When Nb1 O5 Ta1 (space group Pmm2) is calculated with PBE, the calculated widest band gap in the vicinity of the Fermi level is 1.644 eV and the calculated energy gap between occupied and unoccupied states is 1.644 eV. We ran BLYP on a B1 Ni1(100) slab (space group Cmcm) (4.3 Å film) and found that its workfunction is 4.3 eV. We ran AM05 on an ordered Cd0.4Zn0.6S(11-20) slab (space group R3m) (5.9 Å film) and found that its surface energy γ is 0.4 J m⁻². We ran LDA+SOC on Au1 Mg3 (space group P63/mmc) and found that its electronic density of states near the Fermi level (within about 0.2 eV) is 0.303 states/eV per atom. We ran r2SCAN on a neutral W-on-Se antisite in a sheet of WSe2 (36-atom cell) and found that its net spin magnetisation per cell is 2 Bohr magnetons and its largest local spin magnetic moment μ_spin is 1.048 Bohr magnetons. We ran SCAN on a gold substitutional on copper in Cu1 Ti2 (space group I4/mmm) (20% Au) and found that its electronic density of states near the Fermi level (within about 0.4 eV) is 0.669 states/eV per atom. We ran PBE on a (111) film of CaCl2 (about 8 Å thick, with I for the outermost Cl) and found that its calculated direct band gap is 4.498 eV. When a freestanding sheet of Pt1 S2 (space group P-3m1) (3 layers) is calculated with PBE, the VBM depth below vacuum is 5.4 eV.